First-principles data

According to r²SCAN, the Sc-Rh-Pd-Ga compound Sc3RhPd2Ga3 (P-62m) has a reflectance (450 nm) of 46 %, a reflectance (550 nm) of 53 %, a reflectance (633 nm) of 50 % and a reflectance (650 nm) of 50 %.
At the r²SCAN level, RhAsP (P2_1/c) shows an electron mass (at 8° from [101]) of 1.1 m_e, an electron mass (at 7° from [10−1]) of 2.0 m_e and an electron mass (along b) of 2.2 m_e.
At the r²SCAN level, Y3Ni6Si2 (yttrium nickel silicide) (Im-3m) shows an absorption of a small sphere in water (400 to 700 nm) of 18 μm²/μm³ and an absorption of a small sphere in water (700 to 1350 nm) of 3.5 μm²/μm³.
According to r²SCAN, HfCoRu2C (hafnium cobalt ruthenium carbide) (P4/mmm) has an energy of formation of -0.30 eV per atom.